First-principles data

RPBE predicts that boundary diffusion of Si in hcp Ru along the (11-22)[1-100] symmetric tilt boundary (remark: the same calculation in r2SCAN missed its lab check) has a solute segregation energy from the preferred site in bulk ruthenium (negative for binding) of -0.32 eV.